First-principles data

Within HSE, Ca on the Al site (Ca_Al) in wurtzite aluminium nitride (P63mc, hexagonal) (charge +1, spin 1, about Cs symmetry, nucleus: N with 3 Al at 1.91 to 1.94 Å and 1 Ca at 2.23 Å, with the most spin, mean of 2 alike) is found to have an isotropic ¹⁴N hfcc of 11.2 MHz, a ¹⁴N anisotropic hyperfine constant b (A∥ = a + 2b) of 17.9 MHz, a ¹⁴N NQCC of 5.24 MHz, an asymmetry parameter η of 0.02, a net spin within the atom's Voronoi cell of 0.755 electrons and a net s-electron spin within the atom's projector augmented-wave sphere of 0.018 electrons.